Simulation summary

## niobium ditelluride, ultrathin sheet, on the lattice of MoTe2
DFT-PBEsol results
E_vac − EF: 4.93 eV

## Zn2GeHfO6 (space group R3)
DFT-PBEsol results
density: 7.457 g/cm³
mean nearest-neighbor separation: 1.951 angstrom
cell length a: 5.169 angstrom
lattice parameter c: 13.80 angstrom
average of the 6 shortest interatomic distances from the Hf site: 2.079 angstrom

## Ge2ZrSiN4 (space group I-4, #82)
DFT-PBEsol results
calculated E_gap: 0.00 eV

## Sr2ZrTiO6 (space group I4/m, #87)
DFT-PBEsol results
average volume per atom: 12.8 A^3/atom

## ZrNb3Al2C2 (space group P3m1), at 3 GPa
DFT (LDA) results
mean density of states in a window of roughly ±0.2 eV centred on EF: 0.392 states/eV per atom

## CTiO4 (space group Pmn2_1, #31)
revPBE results
remark: doubtful: it includes the strain energy of another functional's geometry
E_form: -1.35 eV per atom

## BeTeO4 (space group I-4, #82), +3.6% shear strain between [100] and [001]
DFT-r2SCAN results
lowest Γ-point phonon frequency excluding acoustic modes (imaginary reported as negative): 157.0 cm⁻¹
mean clamped-ion dielectric constant: 2.862
n_avg (long-wavelength limit, mean over directions): 1.692

## HfTaFe4 (space group P6_3mc, #186), +1.5% biaxial strain in the (0001) plane
DFT-PBE results
remark: doubtful
E(ε) − E(0): 4.991 meV/atom